Calculated properties

| formula | system | functional | remark | result |
|---|---|---|---|---|
| SiO2(101) (α-cristobalite, single SiOH: 4.9 nm⁻²) | surface O atom (bonded to H and Si, and to Mg of the adsorbate; 0.1 Å above the adsorbate-free surface's top heavy atom) beside intact adsorbed Mg(EtCp)2, coverage 0.61 per nm² | r2SCAN ΔSCF on r2SCAN+rVV10 geometries | its lab check passed, but had no case like this | core-level O 1s binding energy (from the vacuum level of the adsorbate-free surface, calibrated to one measured line) 538.67 eV; core-level O 1s binding-energy shift (relative to the substrate's own line) 0.70 eV; initial-state part of the O 1s shift (relative to the substrate's own line) 0.56 eV; final-state (screening) part of the O 1s shift (relative to the substrate's own line) 0.14 eV |
| hydroxylated monoclinic ZrO2(-111) surface (4.5 bridging OH/nm²) | surface O atom (bonded to H and Zr; accepting an H bond from O; 0.8 Å above the adsorbate-free surface's top heavy atom) beside intact adsorbed MeOH, coverage 0.75 per nm² | PBEsol ΔSCF on r2SCAN+rVV10 geometries | its lab check passed, but had no case like this; a bond of the surface opens | core-level O 1s binding energy (from the vacuum level of the adsorbate-free surface, calibrated to one measured line) 535.96 eV; core-level O 1s binding-energy shift (relative to the substrate's own line) 1.13 eV |